Task: estimate the TASK on r2SCAN+rVV10 geometries result for a ferroelectric Pca2_1 Hf₀.₅Zr₀.₅O₂(001) film sandwiched between Ti-terminated TiN(111) electrodes under short-circuit conditions (8 cation planes thick, ordered alloy, rock-salt TiN strained to fit the film, abrupt single-domain model, polarization counted from cubic fluorite, with 1/2 O added and 1/2 H added for each outermost cation at its top interface, polarized toward the top interface) (remark: the same calculation in HSE06 missed its lab check).
Answer: n-type SBH (polarization away from the interface) 1.20 eV, electron barrier height for polarization directed toward the interface 1.17 eV, hole barrier height for polarization directed away from the interface 4.16 eV and φBp at the interface where P points from the film into the electrode 4.19 eV

Task: estimate the TASK on r2SCAN+rVV10 geometries result for a shorted metal-ferroelectric-metal structure of Pca2_1 ZrO₂(001) with Mo(110) as top and bottom electrodes (8 cation planes thick, bcc Mo strained to fit the film, abrupt single-domain model, polarization counted from cubic fluorite, with 1/2 O removed and 1/2 N added for each outermost cation at its top interface, polarized away from the top interface) (remark: the same calculation in HSE06 missed its lab check).
Answer: n-type SBH (polarization away from the interface) 1.58 eV, electron barrier height for polarization directed toward the interface 1.66 eV, hole barrier height for polarization directed away from the interface 3.53 eV and φBp at the interface where P points from the film into the electrode 3.45 eV

Q: What does HSE06 band edges on the r2SCAN+rVV10 line-up give for (001)-oriented m-Hf₀.₅Zr₀.₅O₂ (P21/c) between two platinum (110) electrodes shorted to each other (8 cation planes thick, ordered alloy, clamped to the polar phase's lattice, twofold axis a along the polar phase's long axis, fcc Pt strained to fit the film, abrupt single-domain model) (remark: this method missed its lab check; the electrode is strained by up to 5.7%; an electrode reconstructed)?
A: The interfacial EC − EF (top and bottom average) is 2.35 eV and the average p-type Schottky barrier height of the two interfaces is 3.10 eV.

Task: estimate the spin-polarized r2SCAN+rVV10 on geometries relaxed without spin result for wurtzite Al₀.₈₆Sc₀.₁₄N(0001) sandwiched between short-circuited Ti(0001) electrodes (monodomain ordered-alloy slab of 8 cation planes, minority cations forming zigzag chains, hcp Ti strained to be commensurate with the slab) (remark: the same calculation in HSE06 missed its lab check; an interface reacted).
Answer: n-type SBH (polarization away from the interface) 0.80 eV, electron barrier height for polarization directed toward the interface 1.92 eV, hole barrier height for polarization directed away from the interface 3.11 eV and φBp at the interface where P points from the film into the electrode 1.99 eV

Task: estimate the r2SCAN+rVV10 result for a shorted capacitor of tetragonal (P4mm) BaTiO3 (001) between Pt(001) electrodes (17 cation planes thick, ending in TiO2, fcc Pt strained to fit the film, abrupt single-domain model, with Hf in place of all the outermost cations at its top interface, polarized toward the top interface) (remark: the same calculation in HSE06 missed its lab check).
Answer: n-type SBH (polarization away from the interface) 0.36 eV, electron barrier height for polarization directed toward the interface 0.63 eV, hole barrier height for polarization directed away from the interface 1.87 eV and φBp at the interface where P points from the film into the electrode 1.60 eV